First-principles data

Ti3PSe3 in I4_132 was studied in r2SCAN, where its solar absorptance αs (opaque) equals 54 %, its VLT (10 nm film) equals 42 % and its absorptive part ε2 of the interband dielectric function averaged from 800 to 2500 nm equals 29.
Within r2SCAN, SnY4Ge2 in I-42d is found to have a solar absorptance αs (opaque) of 51 %, a VLT (10 nm film) of 31 %, a hyperbolic bandwidth of 0.00 eV and an absorptive part ε2 of the interband dielectric function averaged from 800 to 2500 nm of 25.
NiZrGe in Pnma was studied in r2SCAN, where its solar absorptance αs (opaque) equals 47 %, its VLT (10 nm film) equals 24 %, its hyperbolic bandwidth equals 0.00 eV and its absorptive part ε2 of the interband dielectric function averaged from 800 to 2500 nm equals 35.
MnBaGe in P4/nmm was studied in r2SCAN, where its solar absorptance αs (opaque) equals 57 %, its VLT (10 nm film) equals 25 %, its hyperbolic bandwidth equals 0.00 eV and its absorptive part ε2 of the interband dielectric function averaged from 800 to 2500 nm equals 10.
paramontroseite VO2 in Pnma was studied in r2SCAN+U, where its solar absorptance αs (opaque) equals 71 %, its VLT (10 nm film) equals 83 %, its hyperbolic bandwidth equals 0.00 eV and its absorptive part ε2 of the interband dielectric function averaged from 800 to 2500 nm equals 11.
SnSr5Si2 in I4/mcm was studied in r2SCAN, where its solar absorptance αs (opaque) equals 58 %, its VLT (10 nm film) equals 27 %, its hyperbolic bandwidth equals 0.00 eV and its absorptive part ε2 of the interband dielectric function averaged from 800 to 2500 nm equals 6.9.
Within r2SCAN+rVV10, Sr5CaAs4 in Immm is found to have a solar absorptance αs (opaque) of 73 %, a VLT (10 nm film) of 53 %, a hyperbolic bandwidth of 0.00 eV and an absorptive part ε2 of the interband dielectric function averaged from 800 to 2500 nm of 0.99.
Within r2SCAN, NiTiSrP2 in I-4m2 is found to have a solar absorptance αs (opaque) of 60 %, a VLT (10 nm film) of 31 %, a hyperbolic bandwidth of 0.00 eV and an absorptive part ε2 of the interband dielectric function averaged from 800 to 2500 nm of 14.
Within r2SCAN, SrSn2 in P-3m1 is found to have a solar absorptance αs (opaque) of 53 %, a VLT (10 nm film) of 18 %, a hyperbolic bandwidth of 0.00 eV and an absorptive part ε2 of the interband dielectric function averaged from 800 to 2500 nm of 10.
Within r2SCAN+rVV10, FeCaP in P4/nmm is found to have a solar absorptance αs (opaque) of 59 %, a VLT (10 nm film) of 31 %, a hyperbolic bandwidth of 0.00 eV and an absorptive part ε2 of the interband dielectric function averaged from 800 to 2500 nm of 10.
Within r2SCAN, ScHfPTe in R3m is found to have a solar absorptance αs (opaque) of 52 %, a VLT (10 nm film) of 39 %, a hyperbolic bandwidth of 0.00 eV and an absorptive part ε2 of the interband dielectric function averaged from 800 to 2500 nm of 31.
NbFe2Sr3O9 in P-3m1 was studied in r2SCAN+U, where its solar absorptance αs (opaque) equals 80 %, its VLT (10 nm film) equals 84 %, its hyperbolic bandwidth equals 0.00 eV and its absorptive part ε2 of the interband dielectric function averaged from 800 to 2500 nm equals 5.9.
Hg3Tl4O2 in C2/m was studied in r2SCAN+rVV10, where its solar absorptance αs (opaque) equals 55 %, its VLT (10 nm film) equals 27 %, its hyperbolic bandwidth equals 0.00 eV and its absorptive part ε2 of the interband dielectric function averaged from 800 to 2500 nm equals 12.
Within r2SCAN+rVV10, HfAg2Na2Te4 in C2/m is found to have a solar absorptance αs (opaque) of 66 %, a VLT (10 nm film) of 39 %, a hyperbolic bandwidth of 0.00 eV and an absorptive part ε2 of the interband dielectric function averaged from 800 to 2500 nm of 2.4.
Within r2SCAN+rVV10, Ag2GeTe3 in Imm2 is found to have a solar absorptance αs (opaque) of 68 %, a VLT (10 nm film) of 55 %, a hyperbolic bandwidth of 0.00 eV and an absorptive part ε2 of the interband dielectric function averaged from 800 to 2500 nm of 8.0.
AlCaAs in Cmcm was studied in r2SCAN, where its solar absorptance αs (opaque) equals 65 %, its VLT (10 nm film) equals 41 %, its hyperbolic bandwidth equals 0.00 eV and its absorptive part ε2 of the interband dielectric function averaged from 800 to 2500 nm equals 2.3.
SnAuNd in P6_3mc was studied in r2SCAN, where its solar absorptance αs (opaque) equals 47 %, its VLT (10 nm film) equals 16 %, its hyperbolic bandwidth equals 0.00 eV and its absorptive part ε2 of the interband dielectric function averaged from 800 to 2500 nm equals 15.
Sc2CO in C2/c was studied in r2SCAN, where its solar absorptance αs (opaque) equals 66 %, its VLT (10 nm film) equals 46 %, its hyperbolic bandwidth equals 0.00 eV and its absorptive part ε2 of the interband dielectric function averaged from 800 to 2500 nm equals 8.7.
Bi3TeS2 in P-3m1 was studied in r2SCAN+rVV10, where its solar absorptance αs (opaque) equals 52 %, its VLT (10 nm film) equals 19 %, its hyperbolic bandwidth equals 0.00 eV and its absorptive part ε2 of the interband dielectric function averaged from 800 to 2500 nm equals 7.5.
NbO2 in C2/m was studied in r2SCAN, where its solar absorptance αs (opaque) equals 72 %, its VLT (10 nm film) equals 51 %, its hyperbolic bandwidth equals 0.06 eV and its absorptive part ε2 of the interband dielectric function averaged from 800 to 2500 nm equals 7.1.
Within r2SCAN, Cu2BeGeSe4 in I-42m is found to have a solar absorptance αs (opaque) of 72 %, a VLT (10 nm film) of 60 %, a hyperbolic bandwidth of 0.00 eV and an absorptive part ε2 of the interband dielectric function averaged from 800 to 2500 nm of 4.1.
Within r2SCAN, La4Si3 in I-43d is found to have a solar absorptance αs (opaque) of 51 %, a VLT (10 nm film) of 28 % and an absorptive part ε2 of the interband dielectric function averaged from 800 to 2500 nm of 28.
Within r2SCAN+rVV10, GeS in Pmma is found to have a solar absorptance αs (opaque) of 76 %, a VLT (10 nm film) of 83 %, a hyperbolic bandwidth of 0.00 eV and an absorptive part ε2 of the interband dielectric function averaged from 800 to 2500 nm of 4.9.
Within r2SCAN+rVV10, LaAsSe in P2_1/m is found to have a solar absorptance αs (opaque) of 63 %, a VLT (10 nm film) of 42 %, a hyperbolic bandwidth of 0.00 eV and an absorptive part ε2 of the interband dielectric function averaged from 800 to 2500 nm of 7.8.